First-principles data

[PET-MAD-S 1.6 (machine-learned potential)] CsCu2F3 [Immm] (remark: doubtful: it relaxed to a cell whose proportions differ from the given one's by over 8%): minimum optical phonon frequency ω_min at the Γ point (imaginary modes negative) = -53.74 1/cm
[PBEsol] Ag2CuSiTe4 [I-42m]: minimum optical phonon frequency ω_min at the Γ point (imaginary modes negative) = 46.48 1/cm
[SevenNet-0 (machine-learned potential)] AgGa₂AsTe₂ [#119]: minimum optical phonon frequency ω_min at the Γ point (imaginary modes negative) = 37.83 1/cm
[SevenNet-l3i5 (machine-learned potential)] Rb2KTeH [P4/mmm]: minimum optical phonon frequency ω_min at the Γ point (imaginary modes negative) = 33.07 1/cm